Computed values

formula & space group & case & method & remark & result \\
\hline
HfN & Fm-3m & free-standing 0.76 nm diameter [100] nanowire, 18 atoms per repeat, as Hf9N9 & PBEsol on rescaled r2SCAN geometries & this method missed its lab check on elements' work functions & electron work function 2.67 eV \\
H-adsorbed Mo(100) (θ = 1.3 H/nm², initially adsorbate-free surface) & - & lateral cell area of 0.79 nm² & r2SCAN+rVV10 & r2SCAN+rVV10's magnetism here may be an artefact; this method missed its lab check on level shifts & E$_{vac}$ − E$_{F}$ 4.28 eV; shift in work function (ΔΦ) caused by the surface modification 0.13 eV \\
layer of adsorbed C$_{2}$H$_{5}$ on the Al/Cu-terminated (101) facet of θ-CuAl$_{2}$ & - & simulation cell of 1.41 nm² in the surface plane & rev-vdW-DF2 & the surface itself rearranges; may be far too high, as forms that rebuild the surface were set aside & work function at a coverage of 8.5 per nm² 4.05 eV; mean Bader partial charge summed over each adsorbate, at 8.5 adsorbates per square nanometer -0.67 e \\
OsAl intermetallic & Pm-3m & freestanding 1.12-nm-thick (111)-oriented thin film, 13-layer slab, Al-terminated on both sides & RPBE on rescaled r2SCAN geometries & this method missed its lab check on elements' work functions & electron work function 4.64 eV \\
reconstructed clean C54-TiSi$_{2}$(001) after adsorption of 7.7 N per nm² & - & lateral cell area of 1.57 nm² & rev-vdW-DF2//r2SCAN+rVV10 & a rebuilt layer, which a real surface needn't reach & E$_{vac}$ − E$_{F}$ 4.83 eV; shift in work function (ΔΦ) caused by the surface modification 0.25 eV \\
oxygen-modified NiSi(010) (initially bare, 14.2 adsorbed O/nm², Pnma indexing with b as the smallest lattice constant) & - & lateral cell area of 1.13 nm² & rev-vdW-DF2//r2SCAN+rVV10 & a rebuilt layer, which a real surface needn't reach; the starting surface has a lower form & E$_{vac}$ − E$_{F}$ 5.67 eV; shift in work function (ΔΦ) caused by the surface modification 0.80 eV \\
an adlayer of atomic N on Al/Cu-terminated η2-CuAl(001) (axes b < c < a) & - & 1.23 nm² cell & rev-vdW-DF2 & the surface itself rearranges; at best metastable in rev-vdW-DF2; may be far too high, as forms that rebuild the surface were set aside & work function at a coverage of 10.6 per nm² 4.21 eV; mean Bader partial charge summed over each adsorbate, at 10.6 adsorbates per square nanometer -2.01 e \\
Rh & Fm-3m & freestanding 3.08-nm-thick (111)-oriented thin film, slab of 14 atomic layers, ordered O adlayer (8 atoms/nm²) on the top surface & PBEsol on rescaled r2SCAN geometries & this method missed its lab check on elements' work functions & average work function of the top and bottom surfaces 5.67 eV \\